First-principles data

* wurtzite GaN in P63mc, Cu on Ga's site, charge -1, spin 1/2, about Cs symmetry, nucleus: Ga with 4 N at 1.90 to 1.96 Å, 3.17 Å from the atom with the most spin, mean of 2 alike: PBEsol on HSE06 geometries (remark: not a gapped ground state in this method) e²qQ/h for ⁶⁹Ga -14.5 MHz, Voronoi atomic spin population ρ 0.000 electrons
* monoclinic Ga2O3, point defect W_Ga, charge +2, spin 1/2, on the Ga site with 6 O at a mean 2.00 Å, about Cs symmetry, nucleus: Ga with 4 O at 1.82 to 1.89 Å, 3.38 Å from the atom with the most spin, mean of 2 alike: r2SCAN on HSE06 geometries e²qQ/h for ⁶⁹Ga 24.4 MHz, Voronoi atomic spin population ρ 0.008 electrons
* ZnGaInO4 in P2/m, Sn_In-Vac_Zn pair, Ga and Zn ordered in rows, charge 0, spin 1/2, on the In site with 6 O at a mean 2.19 Å, about C1 symmetry, nucleus: Ga with 5 O at 1.86 to 2.17 Å, 1.89 Å from the atom with the most spin: DD-PBE0 on HSE06 geometries (remark: this charge is never the stable one) e²qQ/h for ⁶⁹Ga -14.5 MHz, Voronoi atomic spin population ρ -0.009 electrons